Simulation summary

Au4In3Sb [Cmmm] was studied in PBEsol (remark: doubtful: it relaxed to a cell whose proportions differ from the given one's by over 8%), where its density of states within about 0.4 eV of the Fermi level equals 0.400 states/eV per atom and its energy relative to the I4/mmm order equals 4.143 meV/atom. Within PBEsol, MgCuZn2O4 [I-42m] is found to have a volume of 11.7 Å³/atom. SnSTe [F-43m] was studied in PBEsol, where its volume equals 27.9 Å³/atom. Within HSE06+BSE, AgH2OCl [Pmma] is found to have a binding energy of the lowest direct exciton of 0.565 eV. When unstrained Bi2Se2Te (skippenite, R-3m) is measured, a = 4.183, c = 29.12 Å. When unstrained Bi2Se2Te (tetradymite structure, R-3m) is measured, the density is 7.94 g/cm³ (from X-ray cell). Within HSE06+D3, skippenite (Bi2Se2Te) [R-3m] (+3.6% uniaxial strain along [0001]) is found to have a lattice constant a of 4.200 Å, a lattice constant c of 31.21 Å, a density of 7.352 g/cm³, a mean distance to the nearest neighbour of 2.928 Å, a shortest distance from Bi to its first shell of neighbours of 2.853 Å and a longest distance from Bi to its first shell of neighbours of 3.227 Å. In the lab, Co2B (I4/mcm) shows a saturation moment per atom of 0.507 μB (printed per 3d atom). Within PBEsol, Co2B [I4/mcm] (spins ferromagnetic) is found to have a net moment of 0.59 μB/atom. Zr4C2PSe [P-6m2] (on the lattice of Ti4C2PSe) was studied in r²SCAN, where its density of states within about 0.2 eV of the Fermi level equals 0.321 states/eV per atom, its shear modulus (Hill average) equals 181.4 GPa, its Young's modulus (Hill average) equals 470.0 GPa, its elastic constant C11 equals 531.3 GPa, its elastic constant C12 equals 263.8 GPa and its elastic constant C13 equals 315.2 GPa. SnSiTe3 [P-31m] (-0.75% biaxial strain in the (0001) plane) was studied in optB88-vdW, where its density of states within about 0.2 eV of the Fermi level equals 0.412 states/eV per atom. Within r²SCAN, Cu3As2O8 [P-1] (-0.75% uniaxial strain along [100]) (remark: not the ground state) is found to have a largest spin moment on one atom of 0.724 μB, an energy relative to the unstrained cell of 0.189 meV/atom and a uniaxial stress, positive in tension of -0.664 GPa. Within PET-OMat-S (machine-learned potential), LaRh2Ga2 [P4/nmm] is found to have a volume of 19.3 Å³/atom. Zr4GeC2Se [P-6m2] was studied in PBEsol, where its energy of formation equals -1.11 eV/atom. Within LAK, Pb6S2SeTe3 [C2/m] is found to have a median energy of the optical transitions of 2.766 eV.